At the DD-PBE0 on HSE06 geometries level, Y at the La position in hexagonal lanthanum(III) oxide (charge +1, spin 1/2, about C1 symmetry, nucleus: La with 7 O at 2.32 to 2.78 Å, 2.78 Å from the atom with the most spin) (remark: the isotropic part lacks core polarization) shows an isotropic hyperfine constant a_iso of ¹³⁹La of -16.0 MHz and an anisotropic ¹³⁹La hyperfine coupling constant b (A∥ = a + 2b) of 2.25 MHz.
At the r2SCAN on HSE06 geometries level, a complex of Sr at the Hf position and La at the Zr position in hafnium zirconate (HfZrO4) [Pc] (polar orthorhombic phase, Hf and Zr in alternate (001) planes, charge 0, spin 1/2, about C1 symmetry, nucleus: La with 8 O at 2.20 to 2.91 Å, part of the defect, 4.7 Å from the atom with the most spin) (remark: the defect's images may have set the spin's place; the isotropic part lacks core polarization) shows an isotropic hyperfine constant a_iso of ¹³⁹La of 25.4 MHz and an anisotropic ¹³⁹La hyperfine coupling constant b (A∥ = a + 2b) of 13.7 MHz.